DFT results

trigonal O6SbSrV [P-31c, trigonal]; r2SCAN; formation energy: -2.37 eV/atom